First-principles data

DFT-HSE06 predicts that LaLuH2O2S2 (Pm, No. 6) has a mean distance from the La site to its 3 nearest neighbours of 2.491 Å.